Simulation summary

| Compound | Space group | Case | Functional | Remark | Distance between Cr and its closest neighboring atom at the core, charge -1 [Å] | Löwdin charge on Cr at the dislocation core in charge state -1 [e] | Hirshfeld magnetic moment of Cr at the dislocation core in charge state -1 [Bohr magnetons] | Core-centre distance of the minimum-energy site, charge -1 [Å] | Excess Voronoi cell volume in the defect-free core at its preferred segregation site (charge state -1) [%] |
|---|---|---|---|---|---|---|---|---|---|
| GaAs | F-43m | Cr on Ga's site at the As core of the Lomer edge dislocation, Burgers vector 1/2⟨110⟩, line along ⟨110⟩, glide plane (001), core structure: 5/7 ring, one defect per 16.0 Å of line | DFT-r2SCAN | the crystal between the cell's cores is strongly sheared | 2.54 | 0.87 | 3.82 | 3.2 | 18.9 |